DFT results

Within r2SCAN+D4, GaAl$_2$As$_2$Sb in Imm2 (remark: doubtful) is found to have a directionally averaged hole effective mass (harmonic mean) of 0.214 m_e.
Na$_3$Ag$_2$AuCl$_6$ in C2/m was studied in BEEF-vdW (remark: doubtful), where its directionally averaged hole effective mass (harmonic mean) equals 2.554 m_e.
K$_2$BaW$_2$O$_8$ in R$\bar{3}$m was studied in DFT-PBEsol (remark: doubtful), where its directionally averaged hole effective mass (harmonic mean) equals 3.997 m_e.
Within r2SCAN+D3(BJ), Cs$_2$BaCaZnSe$_4$ in Cm (remark: doubtful) is found to have a directionally averaged hole effective mass (harmonic mean) of 1.283 m_e.
Within SOGGA, Cu3Sc3SeS5 in P31m (remark: doubtful: it relaxed to a cell whose proportions differ from the given one's by over 8%) is found to have a directionally averaged hole effective mass (harmonic mean) of 0.483 m_e.
KNa$_2$SbSeS$_3$ in Cm was studied in DFT-PBEsol, where its directionally averaged hole effective mass (harmonic mean) equals 1.395 m_e.
Within PBEsol+U, LaLuCu$_2$O$_2$Te$_2$ in P4mm is found to have a directionally averaged hole effective mass (harmonic mean) of 0.331 m_e, a Hill-averaged shear modulus G$_H$ of 29.29 GPa, a polycrystalline Young's modulus (Hill) of 78.20 GPa, an elastic stiffness constant C$_{11}$ of 159.2 GPa and an elastic stiffness constant C$_{12}$ of 44.62 GPa.
ZnNa2GeS3Te in #8 was studied in WC, where its directionally averaged hole effective mass (harmonic mean) equals 0.839 m_e.